[Boltzmann equation in r²SCAN+U] copper monoxide [C2/c], temperature: 300 (remark: without scattering by spins): mean lattice thermal conductivity in r2SCAN+U at 300 K = 54.9 W/(m K), lattice thermal conductivity in its worst direction at 300 K by the Boltzmann equation in r2SCAN+U = 37.67 W/(m K), ratio of the best direction's lattice thermal conductivity to the worst's at 300 K by the Boltzmann equation in r2SCAN+U = 1.95